[PBEsol] B₃NP₂ [Imm2, no. 44], (100)-oriented surface, t_film = 6.0 Å: ionisation energy = 5.58 eV
[PBEsol] ScAuSi [P6̄m2, no. 187], (112̄0)-oriented surface, t_film = 6.3 Å: D(E) averaged from about 0.2 eV below to about 0.2 eV above E_F = 0.533 states/eV per atom
[PBEsol] NiZnAl4 [I422], Ag substituting for Zn, 1 in 4: D(E) averaged from about 0.4 eV below to about 0.4 eV above E_F = 0.385 states/eV per atom
[SevenNet-0 (machine-learned potential)] MoCoSi [F4̄3m, no. 216]: formation enthalpy = -0.19 eV/atom
[revTPSS] Cd₃Al₂SnO₈ [Cm, no. 8] (remark: doubtful): directional harmonic mean hole mass ⟨1/m_h*⟩⁻¹ = 3.878 m0
[PBE] MgInAlO₄ [R3m, no. 160] (remark: doubtful: it includes the strain energy of another functional's geometry): formation enthalpy = -2.38 eV/atom
[r2SCAN] MgO [Fm-3m], neutral O interstitial, 54-atom cell: maximum host-atom displacement = 0.697 Å
[optB86b-vdW] SnPbGe₂Se₃S [Cm, no. 8]: directional harmonic mean hole mass ⟨1/m_h*⟩⁻¹ = 0.661 m0